DFT results

According to LDA, Ir₂Si in Pnma, No. 62 has a bulk modulus K of 321 GPa.
At the r2SCAN+U level, FeWO4 in P-1 shows a modulus of elasticity in shear of 60 GPa and an elastic modulus (E) of 159 GPa.
At the r²SCAN level, YIn₂ in I4₁/amd, No. 141 shows a crystal density of 6.94 g cm⁻³, a formation energy ΔEcp relative to the most competing phases of 26 meV atom⁻¹, a cohesion energy of 3.54 eV atom⁻¹ and a N(EF) of 0.58 per eV per atom.
According to r²SCAN, Pd4Ag3 in Immm has a hydrogen adsorption energy calculated with the r²SCAN functional of -0.59 eV.
According to HSE06, Sr₆HfO₈ in Fm-3m, No. 225 has a static relative permittivity of 13.6.
At the r²SCAN level, Sc₂CoAl₈ in P4/mmm, No. 123 shows a crystal density of 3.37 g cm⁻³, a formation energy ΔEcp relative to the most competing phases of 0 meV atom⁻¹, a cohesion energy of 4.25 eV atom⁻¹ and a N(EF) of 0.32 per eV per atom.
At the band alignment in G0W0 (on r2SCAN's bands) level, the (10-10) surface plane of Rb₂SnAs₂Se₆ in P-3, No. 147 (remark: a learned potential puts a cut that couldn't be used 0.13 J/m² lower) shows an ionization energy (G0W0) of 7.01 eV and a G0W0 electron affinity of 5.61 eV.
At the r²SCAN level, the (510) surface plane of Ti₅O₂ in C2/c, No. 15 shows a surface energy σ of 1.98 J/m².
According to r²SCAN, Hf₂ZnN in P6₃/mmc, No. 194 has an average volume per atom of 15.5 Å3/atom.
According to r2SCAN0, Mg15MnSi8O32 in R-3m has a theoretical Eg of 6.16 eV.
At the r²SCAN level, Ta₃Ru₄Cu in Im-3m, No. 229 shows a magnetic moment per atom of 0.00 μB per atom.
At the r²SCAN level, the (015) surface plane of Ir₂Pd in Immm, No. 71 shows a work function of 5.27 eV.
According to r²SCAN, the (13-1) surface plane of W₃Al₂GeSi₃ in C2, No. 5 has a surface energy σ of 2.06 J/m².
According to r2SCAN+U, MgFe(CO₃)₂ in R-3, No. 148 has a bulk modulus K of 121 GPa.
According to r2SCAN+rVV10, Sr₂PtGe in Cmcm, No. 63 has an average volume per atom of 24.9 Å3/atom.
According to r2SCANh, Ba₁₂Sr₄PtTi₁₅O₄₈ in Cm, No. 8 has an average volume per atom of 12.6 Å3/atom.
At the r²SCAN level, LaPd in Cmcm, No. 63 shows a crystal density of 7.95 g cm⁻³, a formation energy ΔEcp relative to the most competing phases of -59 meV atom⁻¹, a cohesion energy of 4.86 eV atom⁻¹ and a N(EF) of 0.71 per eV per atom.
At the r²SCAN level, Ir₂BeGa in Fm-3m, No. 225 shows a crystal density of 15.48 g cm⁻³, a formation energy ΔEcp relative to the most competing phases of 11 meV atom⁻¹, a cohesion energy of 5.75 eV atom⁻¹ and a N(EF) of 0.19 per eV per atom.
At the r2SCAN+rVV10 level, the (100) surface plane of Li₂CdSiTe₄ in I-4, No. 82 shows an ionisation energy I at the semilocal level of 5.49 eV and an electron affinity Eea calculated with a semilocal XC functional of 3.49 eV.
According to r²SCAN, the (010) surface plane of HfTa₁₁Si₂₄ in C2, No. 5 has a surface energy σ of 2.41 J/m².
At the r²SCAN level, YNb2Ga4 in I4/mmm shows a magnetic moment per atom of 0.00 μB per atom.
At the r²SCAN level, the (110) surface plane of Hf₂Ni₂Pd in P4/mbm, No. 127 (non-spin-polarized) shows a work function of 3.98 eV.
At the RPBE level, the (110) surface of Pd3Ag4 in Immm (remark: on (110), next to Pd) shows a RPBE activation energy for H₂ dissociation from the gas phase of 0.12 eV, an ETS for H₂ dissociation in RPBE of 0.12 eV and a RPBE dissociative adsorption energy of H₂ (adjacent fragments) of -0.48 eV.
According to r²SCAN, Sr₂La₈ZrSi₅O₂₆ in P1, No. 1 has a magnetic moment per atom of 0.00 μB per atom.